Calculated properties

At the PBE0-D3(BJ) level, the gas-phase reaction ReCp(CO)2(NH3) → ReCp(CO)2 + NH3 shows a Re-N distance to the leaving ligand in the reactant of 2.204 Å, a total Wiberg-Mayer bond order to the leaving ligand of 0.43, a relaxed force constant of the bond that breaks of 160 N/m, a Bader charge on the leaving ligand in the reactant of 0.14 e and an electronic dissociation energy to unrelaxed fragments of 178 kJ/mol.